Computed values

rVV10 run on monoclinic Hf2TiSe4Te2 (#12), Sb on the Hf site, 1 in every 6 substituted finished: DOS within ~0.4 eV of E_F = 0.336 states/eV per atom
GGA-PBEsol run on tetragonal MnSn2 (#140) finished: DOS within ~0.4 eV of E_F = 0.616 states/eV per atom, spin polarization near the Fermi level = -25.16 %, largest atomic spin magnetic moment = 2.259 Bohr magnetons; vs experimental value: ordered moment = 2.36 μB (CuAl2 (C16) type, for Mn, 77 K, neutron diffraction)
r2SCAN+SOC run on tetragonal Pd12Au3Sb (#123) finished: DOS within ~0.4 eV of E_F = 1.004 states/eV per atom
r²SCAN run on trigonal HfVS4 (#164) finished: DOS within ~0.4 eV of E_F = 0.376 states/eV per atom, spin polarization near the Fermi level = 87.63 %, largest atomic spin magnetic moment = 1.266 Bohr magnetons
r2SCAN+SOC run on rhombohedral Sc4AuCu2Ga (#166) finished: DOS within ~0.4 eV of E_F = 0.646 states/eV per atom
GGA-PBEsol run on trigonal AgCuAl2 (#156), Zn on the Al site (next to 3 Ag and 9 Al), 1 in every 18 substituted finished: DOS within ~0.4 eV of E_F = 0.291 states/eV per atom
r²SCAN run on Mg13Co (C2/m) finished: DOS within ~0.4 eV of E_F = 0.382 states/eV per atom
r2SCAN+rVV10 run on monoclinic Pt7Ni5 (#10) finished: DOS within ~0.4 eV of E_F = 1.032 states/eV per atom, spin polarization near the Fermi level = -48.77 %, largest atomic spin magnetic moment = 1.001 Bohr magnetons
r2SCAN+rVV10 run on tetragonal Mg2In9Ga (#123), Sn on the Mg site, 1 in every 4 substituted finished: DOS within ~0.4 eV of E_F = 0.399 states/eV per atom
BLYP run on Ti2Nb3CN4 (P-6m2), neutral C interstitial, 40-atom cell finished: DOS within ~0.4 eV of E_F = 0.424 states/eV per atom
r²SCAN run on BaY2S3 (P-3m1), Br substituting for S (next to 3 Ba and 3 Y), 8.33% Br finished: DOS within ~0.4 eV of E_F = 0.383 states/eV per atom
r2SCAN+rVV10 run on 1T-TiTe2 (#164) finished: DOS within ~0.4 eV of E_F = 0.456 states/eV per atom
GGA-PBEsol run on tetragonal Pd5AuAs (#123) finished: DOS within ~0.4 eV of E_F = 0.555 states/eV per atom
r2SCAN+SOC run on hexagonal Nb4AuZnC2 (#187), neutral Zn on the Au site, 32-atom supercell finished: DOS within ~0.4 eV of E_F = 0.447 states/eV per atom
r²SCAN run on tetragonal MnCo2Ga4 (#123), neutral B interstitial defect, 28-atom supercell finished: DOS within ~0.4 eV of E_F = 0.455 states/eV per atom, largest atomic spin magnetic moment = 3.225 Bohr magnetons
WC run on MnFe2Ni4Ga (Amm2) finished: DOS within ~0.4 eV of E_F = 1.020 states/eV per atom, spin polarization near the Fermi level = -27.17 %, largest atomic spin magnetic moment = 2.858 Bohr magnetons
HSE run on Lu6PS4 (Cmcm) finished: DOS within ~0.4 eV of E_F = 0.402 states/eV per atom
GGA-PBEsol run on HfZrAl4 (F-43m), W substituting for Zr, 1 in 4 finished: DOS within ~0.4 eV of E_F = 0.421 states/eV per atom
r2SCAN-L run on Co3PdNi (R3m), Fe substituting for Co (next to 9 Co and 3 Ni), 16.7% Fe finished: DOS within ~0.4 eV of E_F = 1.022 states/eV per atom, spin polarization near the Fermi level = -67.14 %, largest atomic spin magnetic moment = 2.656 Bohr magnetons
r2SCAN+D3(BJ)-ATM run on monoclinic Cd4SSe3 (#12) (remark: doubtful: the average over energy may be far from the value at the Fermi level itself, and can even change the other way) finished: DOS within ~0.4 eV of E_F = 0.218 states/eV per atom
r2SCAN+rVV10 run on tetragonal Mg3HfZr12 (#123), neutral interstitial Hf, 32-atom supercell finished: DOS within ~0.4 eV of E_F = 1.083 states/eV per atom
r²SCAN run on cubic Pd3Sb2S2 (#199), neutral Pd on the Sb site, 28-atom supercell (remark: doubtful: the cells may differ in a second way, such as a distortion that only some of them made, so their differences needn't come from the stated change) finished: DOS within ~0.4 eV of E_F = 0.321 states/eV per atom
r²SCAN run on Mo2Ru5 (R-3m), Au substituting for Ru (site 3 of 3), 5% Au finished: DOS within ~0.4 eV of E_F = 1.085 states/eV per atom
GGA-PBEsol run on hexagonal ZrPtAl (#190) finished: DOS within ~0.4 eV of E_F = 0.475 states/eV per atom
r²SCAN run on rhombohedral PtTe (#166), Zr on the Pt site, 1 in every 14 substituted finished: DOS within ~0.4 eV of E_F = 0.459 states/eV per atom
r2SCAN+SOC run on tetragonal YRhPt2 (#123), neutral interstitial Y, 32-atom supercell (remark: doubtful: the cell, or its vacuum, may be too small for this result) finished: DOS within ~0.4 eV of E_F = 0.709 states/eV per atom
GGA-PBEsol run on orthorhombic ZrTi2N4 (#63), Se on the N site (next to 2 Ti and 2 Zr), 1 in every 24 substituted finished: DOS within ~0.4 eV of E_F = 0.101 states/eV per atom
TM run on B2 RuAl (#221) finished: DOS within ~0.4 eV of E_F = 0.752 states/eV per atom
GGA-PBEsol run on trigonal CoAl5 (#156) finished: DOS within ~0.4 eV of E_F = 0.494 states/eV per atom, spin polarization near the Fermi level = -10.60 %, largest atomic spin magnetic moment = 0.520 Bohr magnetons
r2SCAN+SOC run on tetragonal Ba2Nb5O9 (#123) finished: DOS within ~0.4 eV of E_F = 0.169 states/eV per atom
vdW-DF2 run on tetragonal MgPt6Bi (#123) finished: DOS within ~0.4 eV of E_F = 0.541 states/eV per atom
DFT-LDA run on monoclinic Ag8SbAs2 (#12) finished: DOS within ~0.4 eV of E_F = 0.258 states/eV per atom